Sc6Ni5 (Immm), (011) surface, ending in Sc over Ni and Sc
functional: r2SCAN meta-GGA
work function Φ: 3.08 eV

HfTi2Mn (Immm), (001) surface, ending in Ti over HfMn
functional: r2SCAN meta-GGA
work function Φ: 2.83 eV